| Compound | Symmetry | System | Functional | Remark | Result |
|---|---|---|---|---|---|
| YAl3 | P63/mmc | stoichiometric crystal | RPBE + transition-state theory with r2SCAN vibrations | the same calculation in r2SCAN missed its lab check on diffusion in compounds; a lower path may exist | activation energy for net-transport (non-tracer) diffusion of Y in the basal plane at 300 °C 4.89 eV; log10 D of Y (D in cm²/s, net transport, not tracer) at 100 °C, perpendicular to the c axis -63.7; log10 D of Y (D in cm²/s, net transport, not tracer) at 300 °C, perpendicular to the c axis -40.7; log10 D of Y (D in cm²/s, net transport, not tracer) at 400 °C, perpendicular to the c axis -34.3 |
| yttrium monosilicide | Cmcm | 0.2 at.% excess Y | r2SCAN + transition-state theory with r2SCAN vibrations | this method missed its lab check on diffusion in compounds; a lower path may exist | diffusion activation energy Q of Y along [010] for net transport, not tracer diffusion, at 300 °C 4.12 eV; log₁₀ of the b-axis Y diffusivity for net mass transport (not the tracer diffusivity) in cm²/s at 100 °C -57.5; log₁₀ of the b-axis Y diffusivity for net mass transport (not the tracer diffusivity) in cm²/s at 300 °C -38.0; log₁₀ of the b-axis Y diffusivity for net mass transport (not the tracer diffusivity) in cm²/s at 400 °C -32.6; D_0 of Y for net transport (not tracer), ∥ b 0.02 cm²/s; V_a of D_Y parallel to the b-axis (net-transport diffusivity, not tracer) 0.93 atomic volumes |